DFT results

formula  space group  system  method  remark  result
monoclinic ZrO₂  P2₁/c, #14  Al-H pair (Al_Zr–Hᵢ), q = 0  DFT (r2SCAN)  such values missed their lab check, which had only other elements  initial-state shift in Zr 3d core-electron binding energy (ΔCEBE) from its perfect-crystal value, for a single atom 3.1 Å from the defect center -0.07 eV; initial-state shift in Zr 3d core-electron binding energy (ΔCEBE) from its perfect-crystal value, for a single atom 3.3 Å from the defect center 0.23 eV; zirconium 3d initial-state core-level shift (CLS) in binding energy with respect to the pristine crystal, for the one atom with the lower value among 2 inequivalent types 3.8 Å from the center of the defect -0.17 eV; initial-state chemical shift of the zirconium 3d binding energy, referenced to the perfect lattice, for the atom with the higher value of 2 distinct kinds lying 3.8 Å from the centre of the defect -0.01 eV
methylated amorphous SiO₂ with 2.8 Si-CH₃/nm² and 1.4 OH/nm² (model of SiOCH)  -  benzoic acid adsorbed, lateral cell area 1.45 nm², under 10 Pa of gas  transition-state theory on optB88-vdW//r2SCAN+rVV10  not checked against measurements; one patch of a glass that a learned potential made; the slab may have a lower form  log10(θ) at adsorption-desorption equilibrium for the intact molecule, 250 °C, reactions ignored -4.6
cuprite Cu₂O  -  Mg at the Cu position, charge +1, atom: O with 3 Cu at 1.85 to 1.87 Å and 1 Mg at 1.94 Å, 1.6 Å from the defect  HSE06 ΔSCF on r2SCAN geometries  such values missed their lab check  binding-energy shift of the O 1s photoemission peak from its position in the defect-free material 0.20 eV
gaseous SiCl3(Me-amd)  -  name: trichloro(N,N'-dimethylacetamidinato)silane  ωB97X-D3(BJ)  -  E_ZPE 3.793 eV
the gas-phase dissociation SnMe2Br2⁺ → SnMeBr2 + CH3⁺  -  -  ωB97M-V//ωB97X-D3(BJ)  not checked against measurements  reaction energy for dissociation at 0 K 3.19 eV
antipolar Pbca phase of HfO₂ with Ba substituted on 3.12% of the cation sites and 1.56% of the O sites vacant for charge compensation  -  film constrained in plane to the (001) net of the polar phase, biaxially strained by -1%, own lowest-energy orientation, alloy modeled by one Hf₃₁BaO₆₃ SQS  r2SCAN+rVV10  -  volume per cation site 32.96 Å^3; σ_∥ (mean in-plane stress, tensile positive) -3.2 GPa
melt-quenched amorphous InGaZnO₄ (quench rate 270 K/ps)  -  In atom (neighbours O at 2.02, 2.09, 2.13, 2.24, 2.30 and 2.46 Å; nearest metal Ga at 2.98 Å; 3.12 Å from the defect) at interstitial H (charge 0; as H on metal; nearest metals Zn at 1.8 Å, Ga at 2.0 Å, Zn at 2.7 Å, In at 3.1 Å and Ga at 3.1 Å)  HSE06 on r2SCAN geometries  a learned potential made the glass; the structure isn't a minimum in HSE06; this method's Ga and In couplings were 30 to 70% too small in two measured radicals; the isotropic part lacks core polarization; this form is never the stable one in HSE06  ¹¹⁵In isotropic hyperfine coupling constant -28.2 MHz; ¹¹⁵In A-tensor principal value (smallest by absolute value) -27.6 MHz; ¹¹⁵In HFCC (intermediate-magnitude principal component) -27.9 MHz; ¹¹⁵In hyperfine interaction along the principal axis of strongest coupling -29.0 MHz
SiO + Cl⁺ + 2e⁻ channel in the electron ionization of gas-phase SiOCl  -  -  CCSD(T)//ωB97X-D3(BJ)  not checked against measurements  minimum energy thermochemically required for the reaction at 0 K 14.66 eV